Computed values

At the DD-PBE0 level, interstitial F in amorphous In-Zn oxide (In:Zn = 1:3) (at a site where it rests at charge -1 as a fluoride ion, with F bonded to Zn at 2.04 Å, Zn at 2.09 Å, Zn at 2.26 Å, Fermi level at the conduction band minimum, against ½F2) (remark: a learned potential made the glass; not checked against measurements; one site in one model) shows a charged-state formation energy (q = -1) of -3.34 eV.
According to r²SCAN+rVV10, the band of the O-H stretch of hydrogen-bonded OH bonded to two Hf (one mode per cell) at the reacting site after the step OH* + EtSH → SEt* + H2O on hydroxylated m-HfO$_{2}$(-111) with 2.3 terminal and 2.3 bridging OH groups per nm² (A$_{cell}$ = 1.3 nm²) (remark: not checked against measurements; the product may have lower forms) has an I$_{IR}$ per cell (E ⊥ surface) of 21 km/mol.
According to PBE0-D3(BJ)/SMD//B3LYP-D4, the aqueous cleavage of the Si-O bond of SiF2-O in the ring SiF2O(SiH2O)2 (a cluster model of strained SiO2) by acid hydrolysis with H3O⁺ (3 further explicit waters, etchant at 1 mol/L, associative path) (remark: this method missed its lab check; probably too high, as the hydronium must stay beside the bond) has a Δ‡G at 25 °C (greatest increase from the reactants or any preceding local minimum) of 76.4 kJ mol⁻¹ and a log10 of the pseudo-first-order Eyring rate constant per bond in s⁻¹ at 25 °C and 1 mol/L etchant of -0.6.
According to r²SCAN+rVV10, adsorbed NF$_{3}$ on alpha-quartz SiO$_{2}$(0001), 9.7 geminal SiOH/nm² (adsorbed as the whole molecule, 0.70 per square nanometre) has a surface distortion energy of 0.00 eV, a distortion energy of the adsorbate, E$_{dist}$,ads of 0.00 eV, an interaction energy of adsorbate and substrate frozen in their adsorbed geometries of -0.22 eV, a nonlocal dispersion contribution to the adsorption energy of -0.14 eV, a change in zero-point vibrational energy on adsorption of 0.01 eV and a harmonic wavenumber of the highest-frequency adsorbate mode of 1049 cm^-1.